Task: estimate the HSE06 result for CsFeSe2 (C2/m).
Answer: theoretical minimum direct band gap 2.32 eV

Task: estimate the r²SCAN result for Co₄Pd₃Pt (R-3m, No. 166).
Answer: enthalpy of formation 0.1 eV atom⁻¹

Q: What does r2SCAN+rVV10 give for CsKSnI (I-42m, No. 121)?
A: The volume is 53 Å³/atom.

Task: estimate the r2SCAN+rVV10 result for Ru2MnSb (Fm-3m).
Answer: enthalpy of formation -0.3 eV atom⁻¹

Q: What does r2SCAN+rVV10 give for Rb₈O₃ (Pm-3m, No. 221)?
A: The volume is 31 Å³/atom.

Task: estimate the HSE06 result for CaPb(CN₂)₂ (R-3m, No. 166).
Answer: theoretical minimum direct band gap 3.84 eV

Task: estimate the r2SCAN+rVV10 result for Mo₂(OH)Cl₅ (Pm, No. 6).
Answer: ρ 3.41 g/cm^3, signed distance to the hull of all other phases (positive above) 60 meV atom⁻¹ and cohesive energy 3.88 eV atom⁻¹

Q: What does r²SCAN give for TlCuO₂ (R-3m, No. 166)?
A: The net spin moment is 0.0 μ_B/atom.